Q: What does TASK on r2SCAN geometries give for ZnO (space group P63mc) doped with 2.6×10²¹ cm⁻³ Hf (6.25% of the Zn sublattice) (ordered neutral dopants, r2SCAN lattice parameters of the pristine host, site symmetry 3m, spin-orbit coupling neglected) (remark: not checked against measurements; another form is close in energy, and other methods may prefer it; the Fermi level is uncertain)?
A: The E$_F$ − E$_C$ is 2.206 eV.

Q: What does r²SCAN give for migration of the Cr interstitial in zinc-blende gallium arsenide (path: the lowest for long-range travel, charge +1) (remark: this method missed its lab check)?
A: The migration volume (positive if pressure raises the barrier) is 5.5 Å^3, the slope of migration energy vs. tensile biaxial strain in the (001) plane is -29 meV/%, the lowest (signed) strain coefficient of the migration energy among orientations, under uniaxial tension along [110] is -24 meV/% and the upper limit over orientations of the slope of hopping barrier versus tensile strain, uniaxial loading along [110] is -4 meV/%.